MgMnSi (P4/nmm), uniaxial strain ε = +1.2% along [001] by GGA-PBEsol → strain energy per atom 0.892 meV per atom, uniaxial stress σ (positive in tension) 1.679 GPa
87R-SiC, uniaxial strain ε = +0.75% along [1-100] by Tersoff (force field) → strain energy per atom 0.810 meV per atom, uniaxial stress σ (positive in tension) 3.347 GPa
Fe7Al (I4/mmm), +3.6% biaxial strain parallel to (001), zero out-of-plane strain by MEAM (force field) → strain energy per atom 30.73 meV per atom, direction-averaged in-plane stress σ_ip (positive for tension) 10.56 GPa
PbNiBiF (P4/nmm), +1.5% axial strain along [001] at fixed cross-section by GGA-PBEsol → strain energy per atom 0.870 meV per atom, uniaxial stress σ (positive in tension) 1.077 GPa